Computed values

Compound & Symmetry & Theory & Reflectance dip wavelength [nm] & Reflectivity at the bottom of the spectral dip [%] \\
\hline
NbCuZnAl & Pmmm & DFT (r2SCAN) & 660 & 39 \\